Calculated properties

* ScAl4B (P6/mmm): r²SCAN net magnetic moment μ 0.00 μ_B/atom